We ran DD-RSH-CAM on a tin atom occupying a tellurium lattice site (Sn$_{\mathrm{Te}}$) in monoclinic O$_{9}$P$_{2}$Te$_{2}$ in Cc (site 4a at 0.03 0.47 0.06) (remark: further charges may be stable) and found that its trap level E$_{t}$ − E$_{v}$ (0/1-) is 4.33 eV, its trap depth E$_{c}$ − E$_{t}$ (0/1-) is 2.18 eV, its trap level E$_{t}$ − E$_{v}$ (1-/2-) is 4.33 eV and its trap depth E$_{c}$ − E$_{t}$ (1-/2-) is 2.18 eV.

We ran DFT-HSE06 on monoclinic PtSe$_{4}$Ti in P2/m and found that its calculated monolayer energy gap is 0.58 eV.

We ran DFT-HSE06 on a phosphorus–silicon defect pair (P$_{\mathrm{N}}$–Si$_{\mathrm{Ga}}$) in α-GaN (remark: shallow levels aren't counted) and found that its charge state stable across the entire band gap is 1 e.

When a (0001)-oriented surface of hexagonal AgAuS$_{4}$Y$_{2}$ in P$\bar{6}$m2 (a half layer of Ag termination above S, from the bulk band edges) is calculated with r2SCAN+rVV10, the E$_{vac}$ − E$_{CBM}$ is 3.15 eV.